Crystal, Space group, Case, Functional, Remark, Result
NiAl, Pm-3m, vanadium at the Al position, PBEsol + defect scattering theory, not checked against measurements, Δρ_0/c in the dilute limit 11.6 μΩ cm per at.%
polar orthorhombic (Pca21) ZrO2 with Ti on 6.25% of the cation sites, -, "(111) film at +3% biaxial strain, one quasi-random Zr30Ti2O64 cell, uniform polarization reversal through the tetragonal structure", HSE06 on r2SCAN+rVV10 geometries, not checked against measurements; the polar phase is strongly distorted, switching barrier E_b 22.3 meV per formula unit
CF3 adsorption on Si(100)-2×1 with a single H on each atom of every dimer, -, "coverage 0.85 per nm², reacted: split into CF2 (on Si) and F (on Si), 1 C-F bond opened", rev-vdW-DF2//r2SCAN+rVV10, not checked against measurements; other products may be lower, reactive adsorption energy relative to the gas-phase molecule (negative = exothermic) -1.61 eV
"InGaZnO4 (amorphous, low density, 5.24 g/cm³)", -, "Zn atom (bonded to 4 O; 3.96 Å from the defect) at an O vacancy holding one H (charge +1; as H on metal; the missing O was bonded to 2 Ga and 1 Zn; nearest metals Ga at 1.7 Å, Ga at 1.8 Å, Zn at 3.4 Å, Ga at 3.9 Å and In at 3.9 Å)", LAK on r2SCAN geometries, such values missed their lab check; a learned potential made the glass, ⁶⁷Zn NQCC (C_Q) 27.9 MHz
gas-phase dissociative ionization e⁻ + MgEt(NH2) → MgEt + NH2⁺ + 2 e⁻, -, -, r2SCAN-D4//ωB97X-D3(BJ), not checked against measurements, thermochemical threshold at 0 K 14.40 eV
gas-phase reaction TiH4 + NH3 → TiH3(NH2) + H2, -, -, ωB97M-V//PBE0-D3(BJ), not checked against measurements; the reactants first form a complex; the barrier from the reactants' complex may be much higher, "ΔH‡ (298 K), one step, relative to separated reactants -24.5 kJ mol⁻¹; apparent Gibbs free energy barrier of the single step at 298 K and 1 bar, relative to infinitely separated reactants 11 kJ mol⁻¹; apparent Gibbs free energy barrier of the single step at 500 K and 1 bar, relative to infinitely separated reactants 36 kJ mol⁻¹; apparent Gibbs free energy barrier of the single step at 700 K and 1 bar, relative to infinitely separated reactants 60 kJ mol⁻¹"
cleavage of the TaClBr–Cl bond in gas-phase TaCl2Br, -, -, CCSD(T)//ωB97X-D3(BJ), not checked against measurements; a ground state's spin is unsure, 0 K bond dissociation energy 4.66 eV
the gas-phase reaction La(NHMe)3 → La(NHMe)2 + NHMe, -, -, PBE0-D3(BJ), -, "initial-state La-N bond length for the ligand that is lost 2.270 angstrom; Wiberg-Mayer bond order to the leaving group (total) 1.01; relaxed force constant of the dissociating bond 186 N/m; Σq_Bader over the atoms of the leaving ligand, reactant state -0.67 e; D_e (frozen fragment geometries) 361 kJ mol⁻¹"